We ran rev-vdW-DF2//r2SCAN+rVV10 on the reaction O-H* + SiMe3(OMe) → O-SiMe3* + MeOH (SiMe3(OMe) = methoxytrimethylsilane) on amorphous HfO2 with 6.7 OH per nm² (1.19 nm² cell) (remark: not checked against measurements; one patch of a glass that a learned potential made) and found that its final-state energy with products adsorbed, relative to reactants at infinite separation is -0.88 eV, its reaction energy including product desorption, relative to the separated reactants is -0.24 eV and its desorption energy of the gaseous by-product is 0.63 eV. We ran binary-encounter-Bethe (BEB) theory on Hartree-Fock orbitals with an ωB97M-V threshold on gaseous In(NHMe)3 (name: tris(methylamido)indium) (remark: not checked against measurements) and found that its electron-impact TICS at 70 eV is 20.0 Å², its electron-impact TICS at 100 eV is 19.7 Å², its electron-impact TICS at 200 eV is 15.9 Å², its electron-impact TICS at 500 eV is 9.57 Å² and its electron-impact TICS at 1000 eV is 5.87 Å². When the Zn_Ga–Al_Ga center in InGaZnO4 (P2/m) (Ga and Zn ordered in rows, charge -1, atom: Al with 5 O at 1.78 to 1.95 Å, part of the defect) is calculated with HSE06 ΔSCF on r2SCAN geometries (remark: such values missed their lab check, which had only other elements), the Al 2p BE shift referenced to the aluminum-on-gallium defect with charge 0 is -0.60 eV. We ran ωB97M-V/SMD//B3LYP-D4 on the first intermediate in the aqueous cleavage of the Ge-Ge bond of Ge(OH)3-GeH3 (a cluster model of germanium) by HF2⁻ (3 further explicit waters, etchant at 1 mol/L, associative path; at this point: adduct) and found that its Wiberg bond index (WBI) for the Ge-Ge bond to the departing group is 0.90, its central Ge atomic charge (IAO) is 1.37 e, its IAO-derived partial atomic charge on the Ge being displaced is 0.24 e and its new-bond Ge–F Wiberg index is 0.40. When polar orthorhombic (Pca21) HfO2 with Sr on 3.12% of the cation sites and compensating vacancies on 1.56% of the O sites ((001) film at -2% biaxial strain, one quasi-random Hf31SrO63 cell) is calculated with LDA (remark: not checked against measurements), the unit-cell dimension a is 5.089 Å, the cell length b is 4.882 Å and the c lattice parameter is 5.093 Å. We ran BEEF-vdW on rev-vdW-DF2 geometries on an ordered monolayer of the silanetriol C10H7F17O3Si (O-H* + R-Si(OH)3 → O-Si(OH)2R* + H2O, R = 1H,1H,2H,2H-perfluorodecyl) on hydroxylated α-Al2O3(0001) slab with 15.3 bridging OH per nm² of surface (remark: not checked against measurements; the silanes aren't cross-linked; a small difference, which magnifies errors) and found that its energy change per molecule added on taking the packing density from 2.56 to 3.41 per nm² (negative if energy is released) is -0.7 eV. We ran transition-state theory on r2SCAN+rVV10 on the reaction HfCl4 → HfCl3* + Cl* at a full inhibitor layer of aniline (bound by aniline → C6H6N* + ½ H2; 2.6 per nm²) on bare Mo(110) slab (1.54 nm² cell, gas at 10 Pa) (remark: not checked against measurements; an unconfirmed saddle; the inhibitors move aside, over an unknown barrier; the product can fall back, so it assumes a further step that takes 1 s; with estimated vibrations) and found that its log10 of the net rate per site in s⁻¹ at 150 °C, ignoring competing reactions is -8.4, its log10 of the net rate per site in s⁻¹ at 250 °C, ignoring competing reactions is -9.3 and its log10 of the net rate per site in s⁻¹ at 350 °C, ignoring competing reactions is -10.0. When splitting of chemisorbed TiI2 into adsorbed TiI and an iodine adatom on Si-terminated C54-type TiSi2(111) is calculated with rev-vdW-DF2 (remark: this method puts whole depositions too far uphill), the ΔrE for separately adsorbed species is 0.15 eV. We ran r2SCAN on a freestanding NW (wire axis ∥ [100], D = 0.86 nm) of NiSi2 (Fm-3m) (24 atoms per repeat, as Ni8Si16, 300 K, current along the wire) (remark: not checked against measurements; magnetic here, unlike the bulk, perhaps spuriously; another spin state competes) and found that its G_ball (ΔEF = -0.2 eV) is 4.33 G₀, its G_ball (ΔEF = -0.1 eV) is 5.28 G₀, its G_ball (ΔEF = +0.1 eV) is 5.66 G₀ and its G_ball (ΔEF = +0.2 eV) is 5.80 G₀. When the removal of one surface atom as AlCl3(g) on initially clean Al(111) after adsorption of 14.5 Cl atoms per nm² (0.83 nm² cell) is calculated with rev-vdW-DF2//r2SCAN+rVV10 (remark: not checked against measurements; a rebuilt layer, which a real surface needn't reach; an upper bound), the lowest removal energy found among the sites, with any ligands supplied by the surface is 0.89 eV. We ran r2SCAN on a Hf atom (bonded to 3 O at 1.92 to 2.04 Å and 1 N at 1.95 Å; bonded to the added N; 3.0 Å into the monoclinic HfO2(010) from the electrode's outer plane) at N on O's site (2.1 Å into the monoclinic HfO2(010) from the electrode's outer plane) in a stack of TiN(001)/HfO2(010)/TiN(001) heterostructure with HfO2 in the monoclinic phase (remark: one small model of the interface; the stack has a lower, rebuilt form; includes a wider rearrangement of the stack; atoms move off their sites) and found that its topological (Bader) charge of Hf in the ground state is 2.52 e and its change in the atom's electron count on creating its core hole, for bands within about 1 eV of the Fermi level is 0.37. We ran PBEsol ΔSCF on r2SCAN+rVV10 geometries on clean m-WO3(001) (remark: its lab check passed, but had no case like this; its calibration, in a metal, may not carry over) and found that its W 4f7/2 binding energy (interior line, about 8 Å deep, referenced to the vacuum level, calibrated to one measured line) is 41.08 eV. We ran LAK on r2SCAN geometries on an In atom (bonded to 6 O at 2.11 to 2.35 Å) in a-InGaZnO (In:Ga:Zn = 2:2:1) (defect-free, quenched sample 3) (remark: such values missed their lab check, which had only other elements; a learned potential made the glass) and found that its C_Q (e²qQ/h) of ¹¹⁵In is 175 MHz. When the reaction WBr* → W* + Br* on Si-terminated tetragonal WSi2(112) is calculated with rev-vdW-DF2, the length of the breaking W-Br bond in the transition state is 3.35 Å, the imaginary frequency of the transition state (magnitude, rigid slab) is 49 cm-1, the q_Bader(ads) at the TS is -0.49 e and the zero-point vibrational energy correction to the forward reaction barrier is -0.01 eV. When a neutral In atom on Ga's site in clean GaAs(001)-c(4×4)β (1.28 nm² cell) is calculated with rev-vdW-DF2//r2SCAN+rVV10 (remark: r2SCAN+rVV10 missed its lab check), the segregation energy from the ninth atomic layer to the third atomic layer (negative if favourable) is -0.22 eV, the segregation energy from the ninth atomic layer to the fifth atomic layer (negative if favourable) is -0.03 eV and the segregation energy from the ninth atomic layer to the seventh atomic layer (negative if favourable) is -0.04 eV. When NH3(a) + F(a) → NH2(a) + HF(a) on θ-CuAl2(001) (Al-terminated) is calculated with RPBE//rev-vdW-DF2 (remark: not checked against measurements), the ΔrE for separately adsorbed species is 1.29 eV. We ran ωB97M-V//ωB97X-D3(BJ) on the ionizing collision of an electron with a free MoH4 molecule producing MoH3 + H⁺ + 2e (remark: not checked against measurements) and found that its thermodynamic energy threshold E_thr at 0 K is 15.90 eV. When a single Bi adatom on Ru(0001), with a quarter layer of O in hcp hollows (2×2) (unreacted with the surface) is calculated with r2SCAN+rVV10 (remark: this method missed its lab check; the slab's magnetism may be an artefact), the energy required to remove the adatom from the surface to vacuum as a free atom is 3.73 eV. We ran ωB97M-V/C-PCM//B3LYP-D4 with no outer waters and a literature proton hydration energy on the aqueous acid–base equilibrium [HfCl2(OH)2(H2O)2] ⇌ H⁺ + [HfCl2(OH)3(H2O)]⁻ (remark: the same calculation in ωB97M-V/SMD missed its lab check) and found that its −log₁₀ Ka (T = 25 °C) is 0.8. We ran PBEsol on antisite disorder in IrAl (Pm-3m) (long-range order parameter 0.00, where 1 is ordered and 0 random) (remark: the lattice partly rebuilt itself on relaxing; a cell changed shape, which a film might not allow) and found that its atomic RMSD from ideal lattice sites is 0.63 Å and its largest principal strain against the perfect crystal at equal volume (in any cell, uncertain by up to 2 points) is 4.9 %. When the reaction H2(g) + Br* → H* + HBr(g) (exchange with a surface group; the two bonds swap partners) at a surface Si atom on (111) face of silicon capped with bromine atoms (1.15 nm² cell) is calculated with transition-state theory on rev-vdW-DF2//r2SCAN+rVV10 (remark: not checked against measurements; a higher saddle may lie on the way), the log₁₀ of the rate of crossing the barrier from the gas, per free site, in s⁻¹, at p = 1 Torr and T = 400 °C is -12.2, the log₁₀ of the rate of crossing the barrier from the gas, per free site, in s⁻¹, at p = 1 Torr and T = 600 °C is -8.5, the log₁₀ of the rate of crossing the barrier from the gas, per free site, in s⁻¹, at p = 1 Torr and T = 800 °C is -6.1 and the log₁₀ of the rate of crossing the barrier from the gas, per free site, in s⁻¹, at p = 1 Torr and T = 1000 °C is -4.5. When the reaction O-[C3H9Si]* + MoO2Br2 → O-MoOBr2(O[C3H9Si])* at a full inhibitor layer of (dimethylamino)trimethylsilane (bound by SiMe3(NMe2) + H* → SiC3H9* + C2H7N; 2.8 per nm²) on amorphous SiO2 with 4.1 OH/nm² (1.45 nm² cell, gas at 10 Pa) is calculated with transition-state theory on optB88-vdW//r2SCAN+rVV10 (remark: not checked against measurements; one patch of a glass that a learned potential made; the slab has a lower form; with estimated vibrations), the base-10 logarithm of the unimolecular rate constant from the adsorbed state in s⁻¹ at 400 °C is 0.0. We ran HSE06//r2SCAN+rVV10 on the reaction O(surface) + F2(g) → 2 F(surface) + 1/2 O2(g) on initially bare In2O3(111) slab in the bixbyite structure with 5.1 O/nm² removed and 2 F added in place of each (1.78 nm² cell) (remark: not checked against measurements; a rebuilt layer, which a real surface needn't reach) and found that its mean energy of reaction for building up this coverage from zero is -4.62 eV. We ran ωB97M-V//ωB97X-D3(BJ) on the gas-phase abstraction MoO2F2 + CH3 → MoO2F + CH3F (remark: this method missed its lab check on activation energies) and found that its enthalpic barrier at 298 K from infinitely separated reactants along the doublet reaction path is 105.7 kJ mol⁻¹.